Pd2AgZn (P-1) / DFT (r2SCAN) / length of lattice vector a 2.876 angstrom / lattice constant b 4.749 angstrom / c-axis lattice parameter 4.814 angstrom / density 10.59 g/cm3 / avg. NN distance rNN 2.626 angstrom / average distance from Ag to its 12 nearest neighbors 2.804 angstrom